{"compound": "monoclinic ZrO2", "space_group": "P2_1/c, monoclinic", "system": "copper-on-zirconium substitution (Cu_Zr), charge +2, spin 3/2, about C1 symmetry, nucleus: O with 3 Zr at 2.08 to 2.16 Å, 6.09 Å from the atom with the most spin", "method": "DD-PBE0 on HSE06 geometries", "remark": "a lower, rearranged state exists; the ground state is unsure", "isotropic ¹⁷O hyperfine constant A_iso [MHz]": -2.86, "¹⁷O anisotropic hfi parameter (A∥ − a)/2 [MHz]": -3.11, "¹⁷O quadrupolar coupling constant CQ [MHz]": -1.47, "spin density integrated over the atom's Voronoi cell [electrons]": 0.054}
{"compound": "(111) face of iridium with one manganese atom incorporated substitutionally in its first atomic layer", "method": "RPBE on rescaled rev-vdW-DF2 geometries", "remark": "the same calculation in rev-vdW-DF2 missed its lab check on pure metals", "substitutional incorporation energy of an isolated Mn atom, with the displaced Ir placed in solid Ir [eV]": -3.95, "E_segr from a like site at 4.4 Å depth to this site (negative if exothermic) [eV]": -0.03}
{"compound": "H2 adsorbed on the Mo(110) surface precovered with 12.5 × 10^14 CO/cm²", "system": "supercell area of 1.12 nm²", "method": "rev-vdW-DF2", "remark": "this method missed its lab check on clean surfaces", "binding energy to the surface (negative if bound) [eV]": -0.04}
{"compound": "CHCCH adsorbed on the Rh (111) facet", "method": "rev-vdW-DF2", "remark": "this method missed its lab check", "ΔE_form (ref. CH4(g) and H2(g)) [eV]": 3.07}
{"compound": "(0001) face of beta-Si3N4 bearing 6.0 NH2 and 6.0 NH species per square nanometre", "system": "Si atom (in ClH3NSi; bonded to H, N and Cl, and to N of the surface) of the adsorbed product of the step N-SiHCl2* + NH3 → N-SiHCl(NH2)* + HCl (earlier: SiHCl3 binds at N-H and loses Cl as HCl), at a coverage of 0.67/nm²", "method": "PBEsol ΔSCF on r2SCAN+rVV10 geometries", "remark": "its lab check passed, but had no case like this; the product may have lower forms", "Si 2p3/2 binding energy (referenced to the vacuum level of the adsorbate-free surface, calibrated to one measured line) [eV]": 105.96, "Si 2p3/2 core-level shift with respect to the substrate line [eV]": 1.41}
{"compound": "free-standing TiO2 in the rutile structure (P42/mnm, (101) slab, thickness = 6 cation layers)", "system": "2×1 cell, with 2 × (O replaced by 2 F) on each face per 50 Å² cell", "method": "one-shot HSE06 on r2SCAN+rVV10 orbitals and geometries", "remark": "not checked against measurements; one-shot gaps come out too wide in this compound; the k-mesh can miss a band edge", "electron affinity from the bulk CBM, averaged over both surfaces [eV]": 5.06}
{"compound": "amorphous In-Ga-O with In:Ga = 1:1", "system": "In atom (bonded to 5 O at 2.10 to 2.29 Å), pristine, quenched model 3", "method": "r2SCAN", "remark": "such values missed their lab check, which had only other elements; a learned potential made the glass", "¹¹⁵In quadrupole coupling C_Q (eQV_zz/h) [MHz]": 404, "quadrupolar asymmetry parameter ηQ": 0.20}
{"compound": "a-InGaZnO4 (cooling rate 3 K/ps)", "system": "Zn atom (bonded to 4 O; 3.49 Å from the defect) at an O vacancy holding one H (charge +1; as H on metal; the missing O was bonded to 2 Ga and 1 Zn; nearest metals Ga at 1.7 Å, Zn at 1.8 Å, Ga at 2.1 Å, Zn at 3.6 Å and In at 3.6 Å)", "method": "r2SCAN", "remark": "not checked against measurements; a learned potential made the glass; includes a lasting rearrangement of the glass; without the cell's charged background, about 0.2 eV higher per unit of positive charge; with the core hole its sign may differ", "ΔEB(Zn 1s, initial state) with respect to the pristine-film Zn average [eV]": 0.02, "defect-induced initial-state shift in the Zn 1s binding energy of the same atom [eV]": -0.12}
{"compound": "bare TiN(100) surface", "system": "reaction RuCp2 → C10H9Ru* + H* (by C-H scission, on the surface's metal atoms; RuCp2 = bis(cyclopentadienyl)ruthenium) at a full inhibitor layer of trimethoxy(propyl)silane (bound by Si(nPr)(OMe)3 → SiC5H13O2* + CH3O*; 1.7 per nm²), less one molecule per cell,, surface cell area 1.78 nm²", "method": "r2SCAN+rVV10", "remark": "not checked against measurements; other bonds change too", "reaction energy from the separated reactants to the adsorbed products [eV]": -0.18}
{"compound": "zinc blende AlP", "system": "molybdenum interstitial (Mo_i), using elemental reference phases for the atomic chemical potentials", "method": "HSE06", "remark": "a lower state may be missing; a hybrid suits this metal reservoir poorly; not checked against measurements", "energy of defect formation with the Fermi level at the gap centre [eV]": 2.54, "defect charge state q (EF at midgap) [e]": 1, "formation energy (charge +2, Fermi level at VBM) [eV]": 0.80, "formation energy (charge +1, Fermi level at VBM) [eV]": 1.40, "formation energy (charge 0, Fermi level at VBM) [eV]": 2.63}
{"compound": "gas-phase reaction Ir(cod)Cp → Ir(cyclo[CH2CH2CHCHCH2CHCHCH])Cp + H", "system": "cod: 1,5-cyclooctadiene", "method": "rev-vdW-DF2//PBE0-D3(BJ)", "remark": "not checked against measurements", "ΔrH(298 K) [kJ/mol]": 371.4}
{"compound": "3R-MoS2", "space_group": "R3m, rhombohedral", "system": "niobium-on-molybdenum substitution (Nb_Mo), at the chemical-potential limit giving the lowest formation energy, Δμ(Nb) = -3.17 eV, Δμ(Mo) = -2.47 eV (elemental references)", "method": "r2SCAN+rVV10 with HSE06 band edges + a hydrogenic model with r2SCAN's band mass", "remark": "not checked against measurements", "formation energy (charge 0, Fermi level at VBM) [eV]": 0.12}
{"compound": "Pca2₁ Hf0.75Zr0.25O2 with an uncompensated oxygen-vacancy concentration of 1.56% of the O sublattice", "system": "zero pressure, single Hf24Zr8O63 SQS realization, uniform (no nucleation or domain walls) switching via Pbcm with through-plane O displacement past the cations", "method": "PBEsol", "remark": "the same calculation in r2SCAN+rVV10 missed its lab check; real films switch at far lower fields", "homogeneous-switching coercive field from the path's steepest slope, forward [MV/cm]": 16.9, "homogeneous-switching coercive field from the path's steepest slope, backward [MV/cm]": 17.2}
{"compound": "isolated Cl adatom on an unsupported GaS monolayer", "method": "HSE06", "remark": "not checked against measurements", "binding energy of the free neutral atom to the sheet (positive if bound) [eV]": 1.15}
{"compound": "acac* + HCOOH* → Hacac* + HCOO* on Ru(10-15)", "system": "Hacac: acetylacetone (enol), acac: acetylacetonate", "method": "harmonic transition-state theory on rev-vdW-DF2", "remark": "this method missed its lab check on barriers; the barrier may be too low, as DFT didn't follow the whole path", "log₁₀(k1/s⁻¹), forward step, per site with θ = 1 for each adsorbed reactant, T = 200 °C": 10.0, "log₁₀(k1/s⁻¹), forward step, per site with θ = 1 for each adsorbed reactant, T = 300 °C": 10.4, "log₁₀(k1/s⁻¹), forward step, per site with θ = 1 for each adsorbed reactant, T = 400 °C": 10.7, "log10 of the backward rate constant in site⁻¹ s⁻¹ at 300 °C and unit coverages": 5.0}
{"compound": "amorphous mixed oxide of indium, gallium and zinc in the atomic proportions 4:1:1", "system": "Zn atom (neighbours O at 2.03, 2.06, 2.11 and 2.12 Å; H at 1.77 Å; nearest metal In at 2.99 Å; 1.77 Å from the defect) at interstitial H (charge -1; as H on metal; nearest metals Zn at 1.8 Å, In at 1.8 Å, In at 2.8 Å, Ga at 2.9 Å and In at 3.0 Å)", "method": "LAK ΔSCF on r2SCAN geometries", "remark": "not checked against measurements; a learned potential made the glass; usually not the lowest form at this charge; without the cell's charged background, about 0.2 eV higher per unit of positive charge", "Zn 2p chemical shift in binding energy, referenced to the average of all Zn sites in the defect-free film [eV]": -0.10}